Computed values

* P-4m2 AlInP2(112) [zincblende (110)] on Ia-3 Lu2O3(110): r2SCAN+rVV10 ideal work of separation 0.93 J m-2, shortest interatomic distance across the interface 1.78 Å, dipole-induced potential shift at the interface 1.67 eV
* LiPb (11$\bar{2}$0) on an Au (111) substrate: r2SCAN+rVV10 ideal work of separation 1.66 J m-2, shortest interatomic distance across the interface 2.57 Å, contact potential across the interface -1.38 eV